Computed values

We ran r2SCAN meta-GGA on the (310) facet of Y5Ir4Ge10 (yttrium iridium germanide) [No. 127] and found that its WF is 4.54 eV.